DFT results

| Formula | Symmetry | Functional | E$_b$ (lowest direct exciton) [eV] | Lowest bright exciton energy [eV] | Refractive index at λ = 589 nm from the Bethe–Salpeter equation |
|---|---|---|---|---|---|
| AgInC4N4 | P-43m | HSE06+BSE | 2.017 | 3.952 | 1.641 |